Computed values

| crystal | symmetry | case | theory | remark | result |
|---|---|---|---|---|---|
| Ge3Si7C2 | P3m1, No. 156 | neutral point defect C_Si (site 1 of 7), 48-atom cell, from the pure elements | HSE06 hybrid DFT | doubtful: it includes the strain energy of another functional's geometry | formation energy 1.1 eV |
| Ca3SiO | Imma, No. 74 | point defect Pd_Ca (10-fold site), 1 in 18 | r2SCAN+rVV10 | - | substitution energy 2.1 eV |
| FePd2Ni5 | I4/mmm, No. 139 | - | DFT (PBEsol) | - | lowest optical phonon at the zone centre (negative if imaginary) 127.9 cm⁻¹ |
| HfZrNbN2 | R3m, No. 160 | - | PET-OMAD-S (machine-learned potential) | - | bulk modulus 213 GPa |
| InSn3Se4(110) surface | P4/mmm, No. 123 | 14.8 Å film | r2SCAN+SOC | - | computed band gap 0.0 eV |
| L12 NbRu3 | Pm-3m | - | HISS | - | density of states within about 0.4 eV of the Fermi level 0.824 states/eV per atom |
| Nb5Se2 | I4/mmm | - | MVS | - | density of states within about 0.4 eV of the Fermi level 0.616 states/eV per atom |
| La2RhNiB2N2 | P-4m2, No. 115 | point defect Al_B, 25% Al | r2SCAN meta-GGA | - | density of states within about 0.4 eV of the Fermi level 0.323 states/eV per atom |
| Mg14NiSn | P-6m2 | - | r2SCAN meta-GGA | - | density of states within about 0.4 eV of the Fermi level 0.349 states/eV per atom |
| Y2ZrO5 | C2/c, No. 15 | neutral point defect Va_Y, 32-atom cell | WC | - | computed widest gap near the Fermi level 3.451 eV; computed gap between filled and empty levels 0.355 eV |
| PdSnF6 | P-31c, No. 163 | point defect Cr_Pd, 1 in 6 | DFT (PBEsol) | doubtful: the cells may be in different spin or electronic states, so their differences needn't come from the stated change | net spin moment of the cell 6 μB |
| TiNb2As | I-4 | - | SevenNet-l3i5 (machine-learned potential) | - | lowest optical phonon at the zone centre (negative if imaginary) 56.33 cm⁻¹ |